Computed values

## gaseous GeF4(NH3), name: amminetetrafluorogermanium
r²SCAN-D4//ωB97X-D3(BJ) results
remark: not checked against measurements
vertical ionisation energy (VIE): 12.36 eV
IE_ad (cation made up of loosely associated fragments): 10.30 eV
electron affinity (adiabatic, anion in loosely held pieces): 1.08 eV
vertical detachment energy (VDE) of the anion as a loosely bound fragment complex: 3.83 eV

## gaseous Al(allyl)2, name: bis(allyl)aluminium
r²SCAN-D4//ωB97X-D3(BJ) results
remark: not checked against measurements
vertical ionisation energy (VIE): 6.75 eV
IE_ad: 5.94 eV
EA (vertical): 0.82 eV
adiabatic electron affinity (AEA): 1.14 eV
vertical detachment energy of the anion: 1.44 eV

## gaseous ZrCp2Me, name: bis(cyclopentadienyl)(methyl)zirconium
B2GP-PLYP-D3(BJ)//ωB97X-D3(BJ) results
remark: not checked against measurements
vertical ionisation energy (VIE): 5.68 eV
IE_ad: 5.65 eV

## gaseous SiF3(NMe2), name: (dimethylamino)trifluorosilane
CCSD(T)//ωB97X-D3(BJ) results
remark: not checked against measurements
vertical ionisation energy (VIE): 9.67 eV
IE_ad: 9.02 eV